r2SCAN+rVV10 gives Ac4Pd2ThTe8 in I-4, No. 82 a total magnetic moment per atom of 0.00 μ_B/atom.

r²SCAN predicts that MgPd2Sb in Fm-3m has a total magnetic moment per atom of 0.00 μ_B/atom.

r²SCAN gives SrGeO2(OH)2 in Fdd2, No. 43 a total magnetic moment per atom of 0.00 μ_B/atom.

r²SCAN gives RuAsP in P21/c, No. 14 a total magnetic moment per atom of 0.00 μ_B/atom.

r²SCAN predicts that CsSi27Sb3 in P-31m, No. 162 has a total magnetic moment per atom of 0.00 μ_B/atom.

HSE predicts that Mg6Hf9N16 in P-42m, No. 111 has a total magnetic moment per atom of 0.00 μ_B/atom.

r2SCAN+rVV10 predicts that BaMn2Sb2 in I4/mmm, No. 139 has a total magnetic moment per atom of 0.00 μ_B/atom.

r2SCAN+rVV10 predicts that Dy2Se2S in Immm (remark: 4f moments left out) has a total magnetic moment per atom of 0.00 μ_B/atom.